Calculated properties

SrPt2SnAs(010) surface (P21/m, monoclinic), 8.9-Å-thick slab by DFT (LDA) -> DOS near EF (about ±0.2 eV) 0.519 states/eV per atom